According to rev-vdW-DF2//r2SCAN+rVV10, the etch step *Co + *F → CoF(g) (the Co is an adatom, and takes F from the terrace) on Co(0001) whose terrace holds 1.2 F atoms per nm² (0.84 nm^2 surface supercell) (remark: not checked against measurements; the open-shell product is less sure) has an overall barrier height with desorption, max(E$_j$ − E$_i$) for state j after state i of 3.55 eV.
At the HSE06 on r2SCAN geometries level, an In atom (with a share of the trapped electrons; neighbours O at 2.11, 2.14, 2.20 and 2.38 Å; nearest metal Ga at 2.75 Å; 5.27 Å from the defect) at interstitial H (charge -1; as a hydroxyl; nearest metals Zn at 2.4 Å, Zn at 2.4 Å, Zn at 2.4 Å, Ga at 2.6 Å and In at 2.7 Å) in non-crystalline In–Ga–Zn oxide with [In]:[Ga]:[Zn] = 5:1:6 (remark: such values missed their lab check, which had only other elements; a learned potential made the glass; it may ionize in a larger cell; metals trap two of the electrons, and in HSE06 such forms are almost never as stable as charge +1; includes a lasting rearrangement of the glass) shows a quadrupole coupling constant C_Q of ¹¹⁵In of 88 MHz and an asymmetry parameter η of the electric field gradient tensor of 0.50.
At the r2SCAN with half a core hole level, an O atom (neighbours Ga at 1.83 Å (which has 4 O), Ga at 1.86 Å (4 O), In at 2.15 Å (6 O)) in amorphous oxide of In and Ga in the atomic ratio 1:5 (sample 6, generated by quenching, no defect introduced, smeared by 1 eV, energy axis anchored to the peak position measured for ZnO) (remark: not checked against measurements; a learned potential made the glass) shows an O K-edge XAS peak cross-section (1st of 3 peaks) of 1.17 Mb, a maximum cross-section σ$_{max}$ of O K-edge absorption peak 2 of 3 of 1.05 Mb and an O K-edge XANES peak cross-section (peak 3 of 3) of 0.87 Mb.
At the r2SCAN on r2SCAN+rVV10 geometries level, a surface O atom (bonded to Si, and to Si of the adsorbate; level with the adsorbate-free surface's top heavy atom) beside the adsorbed product of the step O-SiH2(NEt2)* + O3 → O-SiH2(NEtCHMe-OOOH)* (earlier: SiH2(NEt2)2 binds at O-H and loses NEt2 as HNEt2) on (101)-oriented α-cristobalite SiO$_2$ with a single-silanol surface concentration of 4.9 × 10¹⁴ cm⁻² (coverage 0.61 × 10¹⁴ cm⁻²) (remark: the product may have lower forms) shows a net Bader charge of the oxygen atom in the ground state of -1.64 e and a final-state partial charge on O from Bader analysis, including the charge of the core hole of -0.92 e.
At the r2SCAN molecular dynamics level, a primary B recoil in BN (F$\bar{4}$3m) (primary knock-on atom with 4 bonds to N, initial kinetic energy 117 eV, directed along [-1 1 0.2], 43° from head-on with a bonded neighbor, aimed 0.3 Å wide of the B atom 2.5 Å ahead, one 184-atom simulation at 0 K) shows a kinetic energy of the primary knock-on atom at 1.98 fs of 106.86 eV, a kinetic energy of the primary knock-on atom at 2.99 fs of 99.86 eV, a kinetic energy of the primary knock-on atom at 4.59 fs of 68.05 eV, a kinetic energy of the primary knock-on atom at 6.85 fs of 51.79 eV, a kinetic energy of the primary knock-on atom at 10.2 fs of 46.50 eV and a kinetic energy of the primary knock-on atom at 15.04 fs of 0.77 eV.
According to G0W0@ωB97X-D3(BJ)//ωB97X-D3(BJ), gaseous Co(NH2)(iPr-amd) (name: amido(N,N'-diisopropylacetamidinato)cobalt) (remark: not checked against measurements) has a negative of the energy of occupied level 31 relative to vacuum, counted from the highest, degenerate levels grouped of 14.2 eV, a negative of the energy of occupied level 32 relative to vacuum, counted from the highest, degenerate levels grouped of 14.3 eV, a negative of the energy of occupied level 33 relative to vacuum, counted from the highest, degenerate levels grouped of 14.6 eV, a negative of the energy of occupied level 34 relative to vacuum, counted from the highest, degenerate levels grouped of 14.7 eV, a negative of the energy of occupied level 35 relative to vacuum, counted from the highest, degenerate levels grouped of 15.0 eV and a negative of the energy of occupied level 36 relative to vacuum, counted from the highest, degenerate levels grouped of 15.1 eV.
At the PBEsol ΔSCF on r2SCAN+rVV10 geometries level, a surface O atom (bonded to H and Ge, and to Hf of the adsorbate; 0.1 Å above the adsorbate-free surface's top heavy atom) beside reacted HfCl4 (split into Cl3HHfO (with OH from the slab, on O) and Cl (on Ge)) on (OH + H)/Ge(100)-(2×1) (one pair per dimer, all OH on one side of the row) (coverage 0.78 × 10¹⁴ cm⁻²) (remark: its lab check passed, but had no case like this; other products may be lower) shows an O 1s BE (vs. E$_{vac}$ of the adsorbate-free surface, one-point calibration to experiment) of 536.99 eV.
At the HSE06 level, a magnesium-vacancy complex (Mg$_{\mathrm{C}}$–Va$_{\mathrm{C}}$) in cubic diamond (C) (charge -2, spin 1, about D3d symmetry, nucleus: C with 3 C at 1.50 Å and 1 Mg at 2.07 Å, with the most spin, mean of 6 alike) shows a smallest-magnitude principal component of the carbon-13 HFC tensor of 33.9 MHz, a ¹³C hyperfine tensor eigenvalue with the second-largest absolute value of 34.1 MHz, a largest-magnitude principal component of the carbon-13 HFC tensor of 77.8 MHz and a core spin-polarisation contribution to the ¹³C Fermi contact term of -16.4 MHz.
At the r2SCAN+rVV10 level, the band of the W-O stretch of OH bonded to Ga and W (mixed with the bend of OH bonded to Ga and In; one mode per cell) at the reacting site before the step O-H* + O-WF5* → (O)2WF4* + HF (earlier: WF6 binds at O-H and loses F as HF) on a-InGaZnO$_4$ with 6.9 surface OH sites per nm² (supercell cross-section 1.2 nm²) (remark: one small patch, and a learned potential made the glass) shows an average length of the stretching bonds of 2.053 Å, a longitudinal Cartesian force constant between the bonded atoms of 7.8 eV/Å² and a share of the assigned vibration in the band of 17 %.
At the r2SCAN+rVV10 level, the reaction Si-CH3 + CH3OH → Si-OCH3 + CH4 of one molecule with one Si-CH3 bond in carbon-doped oxide (SiCOH) with one CH3 per Si (amorphous Si$_{22}$C$_{22}$O$_{33}$H$_{66}$ model) (at the saddle point for cleavage of one 1.85 Å bond selected for a low-lying TS, attacked Si coordinated to 2 O and 2 C, departing C to 3 H and 1 Si at 111°, 111° and 112° relative to that bond) (remark: the glass is a bond-switching model) shows an imaginary frequency (rest of the glass fixed) of 927 cm^-1, a Si···C separation of the attacked centre and the leaving atom of 2.20 Å, a distance of the molecule's oxygen atom from the attacked silicon atom of 1.82 Å, an O(molecule)–H(transferred) distance of 1.09 Å and a C···H distance (leaving atom to transferred atom) of 1.54 Å.
According to HSE06 on r2SCAN geometries, an O atom (neighbours Zn at 1.96 Å (which has 3 O), In at 2.12 Å (5 O), In at 2.25 Å (5 O), In at 2.26 Å (6 O); 2.36 Å from the defect) at an O vacancy holding one H (charge 0; as H on metal; the missing O was bonded to 1 In, 1 Ga and 2 Zn; nearest metals Zn at 1.9 Å, Ga at 1.9 Å, Zn at 2.4 Å, In at 2.4 Å and Ga at 2.6 Å) in non-crystalline In–Ga–Zn oxide with [In]:[Ga]:[Zn] = 3:2:1 (remark: not checked against measurements; a learned potential made the glass; this form is never the stable one in HSE06) has a ¹⁷O isotropic hfcc of -32.3 MHz, a smallest-magnitude principal component of the oxygen-17 hyperfine interaction of -22.2 MHz, an intermediate-magnitude principal value of the ¹⁷O hyperfine tensor of -22.3 MHz and a largest-magnitude principal value of the ¹⁷O hyperfine tensor of -52.4 MHz.
According to r2SCAN, an O atom (bonded to 3 In at 2.06 to 2.20 Å) in amorphous In-Ga oxide (In:Ga = 2:1) (defect-free, quenched sample 4) (remark: such values missed their lab check; a learned potential made the glass) has a C_Q(¹⁷O) of 4.51 MHz and an asymmetry parameter η of the electric field gradient tensor of 0.82.